Within r2SCAN ΔSCF, an In atom (neighbours O at 2.02, 2.07, 2.12, 2.13 and 2.64 Å; nearest metal Zn at 3.03 Å; 2.85 Å from the defect) at interstitial H (charge +1; as a hydroxyl; nearest metals Ga at 2.3 Å, Ga at 2.3 Å, Zn at 2.5 Å, In at 2.9 Å and In at 3.0 Å) in amorphous InGaZnO4 of low density (5.53 g/cm³) (remark: not checked against measurements; a learned potential made the glass; includes a lasting rearrangement of the glass; without the cell's charged background, about 0.2 eV higher per unit of positive charge) is found to have an In 3d binding energy relative to the average for indium in the defect-free film of 0.05 eV.